barium rhodium silicide BaRhSi₂ (space group R3̄m, #166) / PET-OMAD-S (machine-learned potential) (remark: without LO-TO splitting) / highest-frequency Γ mode without LO–TO splitting 317 1/cm
NbCoNiAl intermetallic (space group F4̄3m, #216), at 3 GPa / mBEEF / magnetic moment 0.4 Bohr magnetons per atom
lithium barium nitride LiBaN (space group P4₂/mmc, #131), keeping the LiSrN lattice / HSE03 / computed energy band gap 0.0 eV
Mg2SiSe4 (space group Fd-3m), at 1.5 GPa / DFT (r2SCAN) / unit-cell edge length a 10.67 angstrom / density ρ 4.290 g/cm^3 / average nearest-neighbor distance ⟨d_NN⟩ 2.407 angstrom / avg. NN distance at the Si site (4 neighbors) 2.300 angstrom
ScGeS (space group P4/nmm), on the lattice of YGeS / HISS / D(E) averaged from about 0.2 eV below to about 0.2 eV above E_F 0.261 states/eV per atom
Sn3S2Se4 (space group Cm), +1.5% biaxial strain in the (001) plane / rVV10 / frequency of the lowest Γ-point optical mode (negative values denote imaginary frequencies) 47.02 1/cm
WPtCd (space group P4/nmm), -3% biaxial strain in the (001) plane / hybrid DFT (HSE06) / frequency of the lowest Γ-point optical mode (negative values denote imaginary frequencies) 33.86 1/cm
BeSiP2 (space group I-42d) / DFT (r2SCAN) / computed energy band gap 1.5 eV
YCoZnAl₂ intermetallic (space group I4mm, #107) / hybrid DFT (HSE06) / computed energy band gap 0.0 eV
gold titanium selenide Au₂TiSe₃ (space group Imm2, #44) / MS2 / ΔE_f -0.3 eV/atom
Pt₂CuAl intermetallic (space group Cmmm, #65) / DFT (LDA) / ΔE_f -0.7 eV/atom
TiPtNiZn intermetallic (space group I4̄m2, #119), uniaxially strained by -1.5% along [100] / SevenNet-0 (machine-learned potential) / elastic strain energy 0.562 meV/atom / tension-positive uniaxial stress -0.869 GPa
beryllium oxide BeO (space group P4₂/mnm, #136), +1.2% equibiaxial strain in (100) / rSCAN / computed minimum vertical band gap 7.896 eV; vs measured: unstrained BeO (P63mc): band gap = 10.4 eV
LaGaAl3 (space group Fmm2) / PET-OMat-S (machine-learned potential) / average volume per atom 21 Å3/atom
Pt3Au6Zn2Hg (space group Cmm2) / DFT (r2SCAN) / ΔE_f -0.1 eV/atom
NbSbP₂O₁₀ (space group P4mm, #99), +0.8% equibiaxial strain in (001) / HISS+SOC / computed energy band gap 4.2 eV